{"compound": "PuKTe4", "space_group": "P4/nbm", "method": "r2SCAN+rVV10", "K 3p PDOS per atom integrated over occupied states": 6.0, "occupied K 3p band center relative to the valence band maximum [eV]": -14.01, "Pu 6d PDOS per atom integrated over occupied states": 2.3, "Pu 5f PDOS per atom integrated over occupied states": 5.3, "occupied Pu 5f band center relative to the valence band maximum [eV]": -0.77, "Te 5s PDOS per atom integrated over occupied states": 1.7}
{"compound": "KGdP2O7·2H2O", "space_group": "P21/c", "method": "r2SCAN meta-GGA", "K 3p PDOS per atom integrated over occupied states": 6.0, "occupied K 3p band center relative to the valence band maximum [eV]": -11.01, "Gd 5d PDOS per atom integrated over occupied states": 1.1, "occupied Gd 5d band center relative to the valence band maximum [eV]": -3.39, "Gd 4f PDOS per atom integrated over occupied states": 7.1, "occupied Gd 4f band center relative to the valence band maximum [eV]": -2.02}